DFT results

tetragonal RhLi2F6 (space group No. 136) by r2SCAN -> mean net atomic charge of Li from Bader analysis 0.92 e, mean net atomic charge of Rh from Bader analysis 2.03 e, mean net atomic charge of F from Bader analysis -0.65 e
W2Fe (space group I4/mcm) by r2SCAN -> mean net atomic charge of W from Bader analysis 0.35 e, mean net atomic charge of Fe from Bader analysis -0.70 e
hexagonal ordered LaCuSn0.5Si0.5 (space group No. 187) by r2SCAN -> mean net atomic charge of La from Bader analysis 1.55 e, mean net atomic charge of Cu from Bader analysis -0.48 e, mean net atomic charge of Sn from Bader analysis -0.96 e, mean net atomic charge of Si from Bader analysis -1.18 e
tetragonal Ag2Pd5La (space group No. 139) by r2SCAN -> mean net atomic charge of La from Bader analysis 1.47 e, mean net atomic charge of Pd from Bader analysis -0.34 e, mean net atomic charge of Ag from Bader analysis 0.10 e
BaCuP2O7 (space group P-1) by r2SCAN -> mean net atomic charge of Ba from Bader analysis 1.71 e, mean net atomic charge of Cu from Bader analysis 1.30 e, mean net atomic charge of P from Bader analysis 3.86 e, mean net atomic charge of O from Bader analysis -1.53 e
monoclinic Hf8Sb2As (space group No. 12) by r2SCAN -> mean net atomic charge of Hf from Bader analysis 0.63 e, mean net atomic charge of Sb from Bader analysis -1.64 e, mean net atomic charge of As from Bader analysis -1.71 e
La3BiSe6 (space group Cmc21) by r²SCAN+rVV10 -> mean net atomic charge of La from Bader analysis 1.86 e, mean net atomic charge of Bi from Bader analysis 1.09 e, mean net atomic charge of Se from Bader analysis -1.11 e
Li2TlPuO6 (space group R3) by r2SCAN -> mean net atomic charge of Li from Bader analysis 0.91 e, mean net atomic charge of Tl from Bader analysis 1.71 e, mean net atomic charge of Pu from Bader analysis 2.76 e, mean net atomic charge of O from Bader analysis -1.05 e
cubic CdLu2S4 (space group No. 227) by r2SCAN -> mean net atomic charge of Lu from Bader analysis 2.01 e, mean net atomic charge of Cd from Bader analysis 1.01 e, mean net atomic charge of S from Bader analysis -1.26 e
monoclinic RuAc2O6 (space group No. 14) by r2SCAN -> mean net atomic charge of Ac from Bader analysis 2.34 e, mean net atomic charge of Ru from Bader analysis 2.18 e, mean net atomic charge of O from Bader analysis -1.14 e
triclinic C6H14ClGdN10O7 (space group No. 2) by r²SCAN+rVV10 -> mean net atomic charge of Gd from Bader analysis 2.31 e, mean net atomic charge of C from Bader analysis 1.25 e, mean net atomic charge of O from Bader analysis -1.27 e, mean net atomic charge of N from Bader analysis -0.63 e, mean net atomic charge of H from Bader analysis 0.44 e, mean net atomic charge of Cl from Bader analysis -0.76 e
trigonal ZrTeS (space group No. 156) by r²SCAN+rVV10 -> mean net atomic charge of Zr from Bader analysis 1.96 e, mean net atomic charge of Te from Bader analysis -0.81 e, mean net atomic charge of S from Bader analysis -1.15 e
Y6Ge3AsS2 (space group C2/m) by r2SCAN -> mean net atomic charge of Y from Bader analysis 1.76 e, mean net atomic charge of Ge from Bader analysis -1.91 e, mean net atomic charge of As from Bader analysis -1.81 e, mean net atomic charge of S from Bader analysis -1.53 e
monoclinic CoMg14Ca (space group No. 6) by r2SCAN -> mean net atomic charge of Ca from Bader analysis 1.18 e, mean net atomic charge of Mg from Bader analysis 0.13 e, mean net atomic charge of Co from Bader analysis -2.99 e
orthorhombic Cu10MgY (space group No. 47) by r2SCAN -> mean net atomic charge of Y from Bader analysis 1.75 e, mean net atomic charge of Mg from Bader analysis 1.59 e, mean net atomic charge of Cu from Bader analysis -0.33 e
monoclinic C2H6CoO6 (space group No. 14) by r²SCAN+U+rVV10 -> mean net atomic charge of Co from Bader analysis 1.49 e, mean net atomic charge of H from Bader analysis 0.46 e, mean net atomic charge of C from Bader analysis 1.69 e, mean net atomic charge of O from Bader analysis -1.27 e
C16H40As2N2Se6 (space group P-1) by r²SCAN+rVV10 -> mean net atomic charge of C from Bader analysis 0.10 e, mean net atomic charge of H from Bader analysis 0.04 e, mean net atomic charge of As from Bader analysis 0.49 e, mean net atomic charge of N from Bader analysis -0.99 e, mean net atomic charge of Se from Bader analysis -0.41 e
tetragonal Li6NI2Br (space group No. 87) by r2SCAN -> mean net atomic charge of Li from Bader analysis 0.89 e, mean net atomic charge of N from Bader analysis -2.49 e, mean net atomic charge of I from Bader analysis -0.95 e, mean net atomic charge of Br from Bader analysis -0.95 e
tetragonal Pd9Hf2Sc (space group No. 123) by r2SCAN -> mean net atomic charge of Sc from Bader analysis 1.66 e, mean net atomic charge of Hf from Bader analysis 1.84 e, mean net atomic charge of Pd from Bader analysis -0.59 e
tetragonal RuMoNb2 (space group No. 123) by r2SCAN -> mean net atomic charge of Nb from Bader analysis 0.91 e, mean net atomic charge of Mo from Bader analysis -0.49 e, mean net atomic charge of Ru from Bader analysis -1.33 e
trigonal Os2BiK3O9 (space group No. 164) by r2SCAN -> mean net atomic charge of K from Bader analysis 0.85 e, mean net atomic charge of Bi from Bader analysis 2.09 e, mean net atomic charge of Os from Bader analysis 2.54 e, mean net atomic charge of O from Bader analysis -1.08 e
hexagonal In9Rh2Ca (space group No. 191) by r2SCAN -> mean net atomic charge of Ca from Bader analysis 1.42 e, mean net atomic charge of Rh from Bader analysis -0.98 e, mean net atomic charge of In from Bader analysis 0.06 e
trigonal BaHfP2O8 (space group No. 164) by r2SCAN -> mean net atomic charge of Ba from Bader analysis 1.72 e, mean net atomic charge of Hf from Bader analysis 2.85 e, mean net atomic charge of P from Bader analysis 3.90 e, mean net atomic charge of O from Bader analysis -1.55 e
orthorhombic SnInMgSc (space group No. 47) by r2SCAN -> mean net atomic charge of Sc from Bader analysis 1.33 e, mean net atomic charge of Mg from Bader analysis 1.44 e, mean net atomic charge of In from Bader analysis -1.21 e, mean net atomic charge of Sn from Bader analysis -1.56 e